First-principles data

r²SCAN gives Hf₃Ni₄Si₄ (Immm) (remark: metallic, and in good metals electrons carry most of the heat) a B/G of 1.56, a longitudinal wave velocity of 6.04 km/s, a transverse wave speed c_T of 3.55 km/s, a v_m of 3.93 km/s, a Θ_D of 488 K and a minimum lattice thermal conductivity κ_min of 1.3 W/mK. r²SCAN predicts that Sc₅Zn₃ (P4/mmm) (remark: metallic, and in good metals electrons carry most of the heat) has a B/G of 1.59, a longitudinal wave velocity of 5.53 km/s, a transverse wave speed c_T of 3.24 km/s, a v_m of 3.59 km/s, a Θ_D of 392 K and a minimum lattice thermal conductivity κ_min of 0.90 W/mK. r2SCAN+rVV10 gives Tl₂ZnI₄ (P2₁) a B/G of 2.76, a longitudinal wave velocity of 1.95 km/s, a transverse wave speed c_T of 0.96 km/s, a v_m of 1.08 km/s, a Θ_D of 95 K and a minimum lattice thermal conductivity κ_min of 0.19 W/mK. r²SCAN gives CaZrTi₂O₇ (C2) a B/G of 3.27, a longitudinal wave velocity of 6.87 km/s, a transverse wave speed c_T of 3.20 km/s, a v_m of 3.61 km/s, a Θ_D of 445 K and a minimum lattice thermal conductivity κ_min of 1.3 W/mK.